{"compound": "Fe2Co2Ni5Au3", "space_group": "No. 8", "method": "HSE06", "remark": "doubtful: it includes the strain energy of another functional's geometry", "ΔH_mix relative to FeCoNi4 (Amm2) and FeCoAu4 (Amm2) [meV per atom]": 37.32}